Within r2SCAN, the Cl-H pair (Cl on Mo's site and interstitial H) in Mo (Im-3m) (108-site supercell, 2.20 Å apart, sharing no host neighbours, H beside 3 Mo) is found to have a minimum H-Mo distance of 1.84 Å.